DFT results

Task: estimate the r2SCAN meta-GGA result for TiWMo4Cr2C8 in #42.
Answer: N(E) within ~0.4 eV of EF 0.439 states/eV per atom

Task: estimate the DFT (PBEsol) result for Ag5Cu in #38.
Answer: N(E) within ~0.4 eV of EF 0.288 states/eV per atom

Task: estimate the mBEEF result for Ru2O5 in #15.
Answer: N(E) within ~0.4 eV of EF 0.615 states/eV per atom

Q: What does DFT (PBEsol) give for IrCoNi4Al6 in #107?
A: The N(E) within ~0.4 eV of EF is 0.489 states/eV per atom.

Task: estimate the HSE12s result for Ta substituting for Mo (site 1 of 3) in W2Mo5C7 in P-6m2 (6.67% Ta).
Answer: N(E) within ~0.4 eV of EF 0.174 states/eV per atom

Task: estimate the DFT-LDA result for a neutral Mo monovacancy in Ti3Mo3Ge2Si in #157 (27-atom supercell).
Answer: N(E) within ~0.4 eV of EF 0.756 states/eV per atom

Task: estimate the DFT-LDA result for a Pb substitutional on In (site 3 of 3) in Ba2Ag3In4Ga in #21 (on 1 of 12 sublattice sites).
Answer: N(E) within ~0.4 eV of EF 0.542 states/eV per atom

Q: What does r2SCAN meta-GGA give for ordered ScTe0.5Se0.5 in #194?
A: The N(E) within ~0.4 eV of EF is 0.470 states/eV per atom.

Q: What does DFT (PBEsol) give for a neutral Au monovacancy (site 1 of 7) in Au13Ag3 in #38 (32-atom supercell)?
A: The N(E) within ~0.4 eV of EF is 0.275 states/eV per atom.

Q: What does r²SCAN+SOC give for a Zr substitutional on Sc in LaSc2Zn in #123 (on 1 of 16 sublattice sites)?
A: The N(E) within ~0.4 eV of EF is 1.113 states/eV per atom.

Q: What does vdW-DF3-opt1 give for an Au substitutional on Ir (site 2 of 4) in Nb2Ir9Rh in #123 (11.1% Au-doped)?
A: The N(E) within ~0.4 eV of EF is 0.868 states/eV per atom.

Task: estimate the optB88-vdW result for HfTiGe in #129.
Answer: N(E) within ~0.4 eV of EF 0.788 states/eV per atom

Task: estimate the DFT (PBEsol) result for a Ta substitutional on Hf (6-fold site) in Hf3Ge2 in #127 (on 1 of 18 sublattice sites).
Answer: N(E) within ~0.4 eV of EF 0.630 states/eV per atom

Q: What does HSEsol give for W substituting for Mo in Ta4Mo2RuCo in R-3m (1 in 8)?
A: The N(E) within ~0.4 eV of EF is 0.288 states/eV per atom, the spin polarization ratio near the Fermi energy is 23.87 %, the total spin moment per cell is 5.271 μ_B and the maximum local spin moment is 1.830 μ_B.

Task: estimate the HSE06 hybrid DFT result for a neutral In monovacancy in InNiSb in #216 (24-atom supercell) (remark: doubtful).
Answer: N(E) within ~0.4 eV of EF 0.320 states/eV per atom

Q: What does r²SCAN-L give for a neutral Ag-on-Hf antisite defect in HfAgZn in #189 (27-atom supercell)?
A: The N(E) within ~0.4 eV of EF is 0.604 states/eV per atom.

Q: What does HSE06 hybrid DFT give for a neutral W-on-Ag antisite defect (next to 4 Ag, 6 Mo and 2 W) in WMoIrAg in #25 (32-atom supercell)?
A: The N(E) within ~0.4 eV of EF is 0.557 states/eV per atom.

Q: What does vdW-DF give for a Rh substitutional on Co (16-fold site) in HfCo5 in #216 (on 1 of 20 sublattice sites)?
A: The N(E) within ~0.4 eV of EF is 1.349 states/eV per atom, the spin polarization ratio near the Fermi energy is -65.86 %, the total spin moment per cell is 25.46 μ_B and the maximum local spin moment is 1.596 μ_B.

Q: What does DFT (PBEsol) give for a neutral Pt monovacancy (next to 4 Au and 8 Pt) in Pt4NiAu in #123 (24-atom supercell)?
A: The N(E) within ~0.4 eV of EF is 1.234 states/eV per atom, the spin polarization ratio near the Fermi energy is -15.07 %, the total spin moment per cell is 5.318 μ_B and the maximum local spin moment is 0.880 μ_B.

Q: What does r²SCAN-L give for a Hf substitutional on Zr in ZrMoAl6 in #123 (on 1 of 4 sublattice sites)?
A: The N(E) within ~0.4 eV of EF is 0.366 states/eV per atom.

Q: What does vdW-DF2 give for a Cu substitutional on Au (site 2 of 3) in Ca2Au4AgAl3 in #21 (on 1 of 12 sublattice sites)?
A: The N(E) within ~0.4 eV of EF is 0.420 states/eV per atom.

Q: What does DFT (PBEsol) give for a Ni substitutional on Al in YPd5Al2 in #69 (on 1 of 8 sublattice sites)?
A: The N(E) within ~0.4 eV of EF is 0.402 states/eV per atom.

Q: What does r²SCAN+D3(BJ) give for a neutral Ta vacancy in Zr5TaC2N4 in P-6m2 (48-atom cell)?
A: The N(E) within ~0.4 eV of EF is 0.246 states/eV per atom.

Q: What does DFT (PBEsol) give for Nb12MoAl3 in #47?
A: The N(E) within ~0.4 eV of EF is 0.993 states/eV per atom.

Task: estimate the DFT (PBEsol) result for Ti3SnC in #221.
Answer: N(E) within ~0.4 eV of EF 1.123 states/eV per atom, polycrystalline shear modulus in the Voigt-Reuss-Hill approximation 43.06 GPa, Young's modulus (Voigt–Reuss–Hill average) 118.7 GPa, elastic constant C11 218.1 GPa, elastic constant C12 134.2 GPa and elastic constant C44 43.82 GPa

Task: estimate the HSE06 hybrid DFT result for Sn substituting for Al in SrAlSi2 in P-3m1 (5.56% Sn).
Answer: N(E) within ~0.4 eV of EF 0.122 states/eV per atom

Q: What does TASK give for Hf5Si3 in #193?
A: The N(E) within ~0.4 eV of EF is 0.397 states/eV per atom.

Task: estimate the DFT (PBEsol) result for a neutral Cu monovacancy (next to 8 Cu) in RuNiCu9Al in #156 (36-atom supercell).
Answer: N(E) within ~0.4 eV of EF 0.666 states/eV per atom

Task: estimate the DFT (PBEsol) result for a Br substitutional on Se (next to 2 Au and 1 Mn) in MnAuSe4 in #10 (6.25% Br-doped).
Answer: N(E) within ~0.4 eV of EF 0.428 states/eV per atom, spin polarization ratio near the Fermi energy -37.20 %, total spin moment per cell 7.605 μ_B and maximum local spin moment 2.287 μ_B

Q: What does HSE06 hybrid DFT give for TiV2Cr in #123?
A: The N(E) within ~0.4 eV of EF is 0.993 states/eV per atom.

Task: estimate the r2SCAN meta-GGA result for a Nb substitutional on Ti in hexagonal titanium diboride (4.17% Nb-doped).
Answer: N(E) within ~0.4 eV of EF 0.153 states/eV per atom

Task: estimate the DFT (PBEsol) result for a Ga substitutional on In in damiaoite (PtIn2) (on 1 of 16 sublattice sites).
Answer: N(E) within ~0.4 eV of EF 0.415 states/eV per atom